hydrogenated amorphous silicon carbonitride (a-SiCN:H, 39 at.% H, Si<sub>36</sub>N<sub>22</sub>C<sub>28</sub>H<sub>54</sub> cell), reaction Si-C + HCl → Si-Cl + H-C of one molecule with one Si-C bond, attack on Si bonded to 2 N and 2 C, cleaving one 1.92 Å bond to C that carries 1 H and 3 Si, at 93°, 102° and 146° to that bond, site chosen for low TS energy; PBE0-D3(BJ) on r2SCAN+rVV10 geometries (remark: not checked against measurements; the glass is a bond-switching model); initial-state energy (molecule next to the bond) referenced to the free gas and the bare glass -0.36 eV